DFT results

tetragonal CSi7 (P-4m2), uniaxially strained by +1.5% along [110] by DFT-PBEsol → volume per atom 17.4 Å³/atom
monoclinic CuAgMgSiSe2Te2 (C2) by DFT-HSE06 → calculated smallest valence-to-conduction band gap at the same k-point 1.399 eV
trigonal CCrMo (P3m1) by MGGAC → calculated band gap 0.00 eV
trigonal Pb6Se5Te (P-3m1) by HSE03 → calculated band gap 0.74 eV